First-principles data

1. In4Ga3N3As4 (#160): HSE06 calculated E_gap 0.00 eV
2. Mg2AgGaTe4 (#121), under uniaxial strain of +1.5% in the [001] direction: HISS lowest zone-centre optic mode frequency (negative when imaginary) 44.14 cm^-1